Simulation summary

| compound | symmetry | system | theory | remark | result |
|---|---|---|---|---|---|
| TaNi6Zn | No. 123 | - | r²SCAN | - | near-Fermi-level density of states (DOS, window half-width ≈ 0.4 eV) 0.746 states/eV per atom |
| In4NP3 | P3m1 | - | HSE | - | calculated ε(lowest unoccupied) − ε(highest occupied) 0.123 eV |
| BaRhSbF | No. 129 | - | PBEsol+DMFT | - | calculated electronic band gap 0.00 eV |
| BeCd4SSe4 | No. 160 | (11-20) slab, film 6.2 angstroms in thickness | r2SCAN+D3(BJ) | - | valence band maximum below the vacuum level 5.96 eV |
| Ru4Co | - | (0001) film, about 11 Å thick ({111} on the underlying cubic axes) | LDA | doubtful | magnetic moment 0.16 μB per atom |
| Pb5S3SeTe | No. 44 | V_Pb^{×} (site 1 of 5), 30-atom simulation cell | HSE | - | calculated maximum gap around the Fermi energy 0.850 eV; calculated ε(lowest unoccupied) − ε(highest occupied) 0.000 eV |
| ZrAuGa | No. 62 | (001) slab, film 11.8 angstroms in thickness | r²SCAN | - | work function 4.05 eV |
| AuAl | No. 162 | Cd_Al, 1 in every 18 substituted | HSE | doubtful: it includes the strain energy of another functional's geometry | substitutional energy 0.93 eV |